TASK predicts that an O vacancy with added NH near the interface of Al2SiO5 on GaN(0001) (GaN(0001)/a-Al<sub>2</sub>SiO<sub>5</sub>, Ga face, interface 1, distance 0.8 Å into a-Al<sub>2</sub>SiO<sub>5</sub>) (remark: one site in one model; shallow levels aren't counted) has a stable charge state at the VBM of GaN of 2 e and a charge state with the lowest formation energy for E<sub>F</sub> at the CBM of GaN of 0.00 e. r²SCAN predicts that C on Ga's site with added H near the interface of Si3N4 on the polar faces of GaN (Si<sub>3</sub>N<sub>4</sub>/GaN interface 1, gallium-polar (0001) orientation of the GaN, 3.7 Å into the GaN) (remark: one site in one model; shallow levels aren't counted; the passivant doesn't stay bonded at the defect) has a stable charge state at the VBM of GaN of 2 e and a charge state with the lowest formation energy for E<sub>F</sub> at the CBM of GaN of 0.00 e. HSE06 gives an N vacancy with added 2 H near the interface of pseudomorphic Al0.25Ga0.75N on GaN(0001) (1.0 Å into the Al0.25Ga0.75N from interface 1, the Ga face, (0001), of GaN against Al0.25Ga0.75N) (remark: one site in one model; shallow levels aren't counted) a stable charge state at the VBM of GaN of 3 e and a charge state with the lowest formation energy for E<sub>F</sub> at the CBM of GaN of 1 e. r²SCAN gives an O vacancy near the interface of SiO<sub>2</sub> on polar GaN surfaces (GaN(0001)/a-SiO<sub>2</sub>, Ga face, interface 1, distance 1.2 Å into a-SiO<sub>2</sub>) (remark: one site in one model; shallow levels aren't counted) a stable charge state at the VBM of GaN of 2 e and a charge state with the lowest formation energy for E<sub>F</sub> at the CBM of GaN of 0.00 e. HISS gives gallium vacancy in the vicinity of the interface between a pseudomorphic Al<sub>0.5</sub>Ga<sub>0.5</sub>N layer and GaN(0001) (3.6 Å into the GaN from interface 1 (Ga-face (0001) GaN against Al<sub>0.5</sub>Ga<sub>0.5</sub>N), site bonded to 4 N) (remark: one site in one model; shallow levels aren't counted; the defect moves or rebonds away from this site; includes a wider rearrangement of the stack; a broken-symmetry spin state) a stable charge state at the VBM of GaN of 4 e and a charge state with the lowest formation energy for E<sub>F</sub> at the CBM of GaN of -3 e. TASK predicts that interstitial H near the HfO<sub>2</sub>/GaN(0001) interface (GaN side of interface 2, 0.1 Å in, N face (000-1) against HfO<sub>2</sub>, bonds to 1 N when q = +1, to 2 Hf when q = -1) (remark: one site in one model; shallow levels aren't counted) has a stable charge state at the VBM of GaN of 1 e and a charge state with the lowest formation energy for E<sub>F</sub> at the CBM of GaN of -1 e.